| crystal | space group | method | remark | surface energy per unit area [J m-2] |
|---|---|---|---|---|
| Ca$_{5}$Sb$_{2}$Te$_{2}$(110) surface | Cmce, no. 64 | r2SCAN+rVV10 | perhaps lowered by a distortion | 0.73 |